r²SCAN+rVV10 gives AgGaTeS (Cc) a calculated VBM–CBM gap of 1.09 eV. HSE06 gives γ-K2CO3 a calculated VBM–CBM gap of 5.96 eV. HSE06 predicts that GdHCl2 (P2_1/m) has a calculated VBM–CBM gap of 4.45 eV. HSE06+D3 predicts that cinnabar-type HgTe has a calculated VBM–CBM gap of 0.84 eV. Experimentally, HgTe (zincblende, F-43m) has a band gap of 0.0 eV (298 K, zero-gap, direct). HSE06 gives Ag2ZnGeTe2Se2 (P1) a calculated VBM–CBM gap of 1.08 eV. r²SCANh gives YGa24Al7N32 (P1) a calculated VBM–CBM gap of 3.59 eV. r2SCAN predicts that MnFe5Al4 (Pmmm) has a calculated VBM–CBM gap of 0.00 eV. DD-r²SCANH with spin-orbit coupling gives Mg3ZnTe4 (P-43m) a calculated VBM–CBM gap of 3.11 eV. r²SCANh gives CrGe15Te8Se8 (P1) a calculated VBM–CBM gap of 1.15 eV. r2SCAN predicts that Mo16Ni31In (Fmm2) (no spin) has a calculated VBM–CBM gap of 0.00 eV. r²SCANh gives CuIn3Se5 (P1) a calculated VBM–CBM gap of 1.17 eV. As measured, CuIn3Se5 (phase not stated) has a band gap of 1.23 eV. HSEsol gives Ag8GaAl7Te16 (I-4) a calculated VBM–CBM gap of 1.91 eV.